compound & space group & system & theory & remark & specific surface energy [J m-2] \\
\hline
Cd₄S₃Se(100) surface & Pmn2₁ & - & r²SCAN+rVV10 & - & 0.52 \\
Mg2Ru2O7 & I4122 & (100) surface & r²SCAN & - & 1.27 \\
Al₃IrZr₂(101̄4) surface & R3̄m & - & r²SCAN & - & 2.08 \\
LiMnIrH6 & F-43m & (331) surface & r²SCAN & perhaps lowered by a distortion & 0.50 \\